Q: What does PBEsol on HSE06 geometries give for a Co_La center in hexagonal La₂O₃ (charge 0, spin 2, about Cs symmetry, nucleus: La with 7 O at 2.36 to 2.73 Å, 3.9 Å from the atom with the most spin, mean of 2 alike) (remark: hardly checked against measurements for such a metal; the isotropic part lacks core polarization)?
A: The isotropic ¹³⁹La hyperfine coupling a is 4.72 MHz and the axial ¹³⁹La hyperfine coupling b (A∥ = a + 2b) is 1.00 MHz.